compound	symmetry	system	functional	result
wurtzite ZnO	P63mc	-	PBE+SOC	lowest optical phonon at the zone centre (negative if imaginary) 114.4 cm⁻¹
Sn2Ni3Sb2	C2/m, no. 12	(100) biaxial strain, ε = -1%	optB88-vdW	calculated band gap 0.0 eV